1. trigonal Eu₄Hf₁₃N₂₁ (europium hafnium nitride) (space group P3, trigonal): r²SCAN heat of formation -1.69 eV atom⁻¹
2. hexagonal Ca-Rh-Zn compound CaRh₃Zn₂ (space group P6/mmm, hexagonal), (213̄1) surface plane: PBEsol E_vac − EF 4.27 eV
3. CsSrRu2Rh2As4 (space group P-4m2): r²SCAN bulk modulus B 65 GPa
4. monoclinic PtGe₁₁O₂₄ (space group C2, monoclinic): r2SCANh magnetic moment per atom 0.00 μ_B/atom